Task: estimate the HSE06 result for TlIrBr6 (R-3m).
Answer: theoretical energy band gap 1.3 eV

Task: estimate the r2SCAN result for rhombohedral ordered Cs1.5Rb0.5O (R-3m).
Answer: net spin moment 0.0 μB/atom

Q: What does r2SCAN give for cubic gadolinium dihydride (GdH2) (Fm-3m)?
A: The maximum zone-center phonon frequency without the nonanalytic correction is 1094 cm⁻¹, the wavenumber of the softest optical phonon is 889 cm⁻¹ and the ν(H) for oscillation in unison with its own images is 994 cm⁻¹.

Task: estimate the r2SCAN+rVV10 result for cubic BaSb3 (Pm-3m).
Answer: spectral bandwidth of optical hyperbolicity 0.00 eV, metric chroma (C*) 9, lightness L* 89, a* (redness/greenness) 1, CIELAB b* 9 and minimum ħω_p over polarizations 6.57 eV

Task: estimate the r2SCAN, averaged at 300 K result for α-cuprous aluminum tetrachloride.
Answer: mean hole effective mass m_h* 13.26 mₑ

Q: What does HSE06 give for monoclinic Hg2AlPSe2 (Cc)?
A: The theoretical energy band gap is 1.1 eV.

Q: What does HSE06 give for orthorhombic Ca2PbF6 (Immm)?
A: The theoretical smallest direct band-gap energy E_g,dir is 6.68 eV, the ρ is 4.96 g/cm3 and the energy relative to competing phases is 19 meV atom⁻¹.

Q: What does r2SCAN+rVV10 give for cubic LiVIrGa (F-43m)?
A: The min. optical phonon freq. (Γ point) is 201 cm⁻¹ and the frequency of the highest optical mode at the Γ point (LO–TO splitting included) is 456 cm⁻¹.